Calculated properties

crystal; space group; system; functional; remark; ionisation energy [eV]; measured
copper indium disulfide; No. 33; (010) face, 3.9-Å-thick slab; DFT-LDA; -; 5.45; CuInS2 (I-42d): ionisation energy = 5.05 eV
ordered PbS0.5Te0.5; No. 12; (001) face, 14.3-Å-thick slab; DFT-LDA; -; 4.34; -
ScHfTaO6; No. 102; (100) face, 4.8-Å-thick slab; HSE; -; 8.82; -
Ga3SeS2; -; 2D sheet; GGA-PBEsol; doubtful; 5.96; -
CaMgF4; No. 15; (001) face, 7.8-Å-thick slab; HSE; -; 9.02; -
CdZn3Se2Te2; R3m; (11-20) surface, 4.2 Å film; GGA-PBEsol; -; 5.57; -
Li3Tl2Br5; No. 12; (010) face, 6.3-Å-thick slab; DFT-LDA; -; 6.05; -
ordered InCl0.6I0.4; No. 12; (010) face, 4.8-Å-thick slab; DFT-LDA; -; 5.29; -
Hf2Ni2AlSb; No. 122; (100) face, 10.5-Å-thick slab; r²SCAN; -; 4.08; -
PbCd2STe2; No. 156; (11-20) face, 4.7-Å-thick slab; HSE; -; 5.75; -
ordered InSe0.75S0.25; -; neutral vacancy on the In sublattice (site 8 of 8) in a sheet, cell size N_atoms = 32; PBEsol+D3; doubtful; 5.66; -
YSc2In2N5; No. 139; (110) face, 9.3-Å-thick slab; vdW-DF3-opt2; -; 4.05; -
GdCuGe; P63/mmc; (11-20) surface, 4.2 Å film; r²SCAN; -; 3.92; -
Hf3N4; R-3m; (10-11) surface, 14.6 Å film; r²SCAN; -; 5.44; -
indium(II) iodide; -; (001) slab, ca. 11 Å thick; GGA-PBEsol; -; 5.91; -
YTaN2O; No. 26; (110) face, 6.3-Å-thick slab; TASK; -; 6.08; -